Simulation summary

Task: estimate the RPBE result for the Σ = 3 (111) symmetric tilt boundary about [1$\bar{1}$0] in bcc molybdenum decorated with interstitial carbon (one C atom per 0.17 nm² of boundary, pulled along its normal at 0 K with the lateral lattice held, 30-site bicrystal 4.5 Å across at its narrowest with boundaries 14 Å apart, strain counted from the clean bicrystal's length, tension positive).
Answer: stress along the loading direction at 0% strain -5.0 GPa, stress along the loading direction at 3% strain 6.0 GPa, stress along the loading direction at 6% strain 14.6 GPa, stress along the loading direction at 9% strain 21.3 GPa, stress along the loading direction at 12% strain 26.3 GPa and stress along the loading direction at 15% strain 29.9 GPa

Task: estimate the LDA on r²SCAN+rVV10 geometries result for a free-standing (001) slab of monoclinic (P21/c) HfO$_2$ with 6 cation layers (2×1 cell, bare, doped with 2 Y for Hf and 1 O vacancy per 53 Å² cell, dopants in the middle layers) (remark: not checked against measurements; the doped film is only metastable).
Answer: E$_{sol}$ (from bixbyite Y$_2$O$_3$, releasing m-HfO$_2$) 0.768 eV per Y and magnitude of the doping-induced change in the vacuum-level step 0.14 eV